Crystal  Symmetry  Theory  V/N [Å³/atom]
GaAl2InN2Sb2  Pm  PET-OMAD-S (machine-learned potential)  19.4
intermetallic BaLaAg2Zn2  P-3m1  PET-OMAD-S (machine-learned potential)  25.2
InSbTe2  Cm  r2SCAN  34.0
GeHfO3  P21/m  TPSS  13.5